PBEsol's harmonic phonons gives ThH2Br2 [R-3m, no. 166] a ΔEg(ZPR) at fixed lattice of -256 meV and a vibrational correction to Eg at room temperature and fixed lattice constants of -428 meV.